compound  symmetry  functional  calculated excess of the smallest direct bandgap over the fundamental bandgap at the DD-RSH-CAM level [eV]
Cu₂InAlSeS₃  P1  DD-RSH-CAM with spin-orbit coupling  0.00
SrZr(BO3)2  R-3  DD-RSH-CAM with spin-orbit coupling  0.00
CaAs₂O₆  P-31m  DD-RSH-CAM with spin-orbit coupling  0.26
K₂NiP₂  Cmcm  DD-RSH-CAM  0.15
MgO  Fm-3m  DD-RSH-CAM  0.00
alpha-vanadium pentoxide  Pmmn  DD-RSH-CAM  0.34
NaMgBrCl₂  Pnma  DD-RSH-CAM with spin-orbit coupling  0.00
GaAlO₃  Cc  DD-RSH-CAM with spin-orbit coupling  0.00
InAl3Sb4  P-43m  DD-RSH-CAM with spin-orbit coupling  0.00
InGaAlSb3  Imm2  DD-RSH-CAM with spin-orbit coupling  0.00
Be₂GeSiN₄  I-42m  DD-RSH-CAM with spin-orbit coupling  0.00
LaMg₂NbN₄  Pnma  DD-RSH-CAM with spin-orbit coupling  0.10
copper aluminum oxide  Pna2₁  DD-RSH-CAM with spin-orbit coupling  0.00
chalcopyrite cadmium germanium phosphide  -  DD-RSH-CAM with spin-orbit coupling  0.00
CdCN2  P63/mmc  DD-RSH-CAM with spin-orbit coupling  0.00
GaHf₂SbO₈  Immm  DD-RSH-CAM with spin-orbit coupling  0.00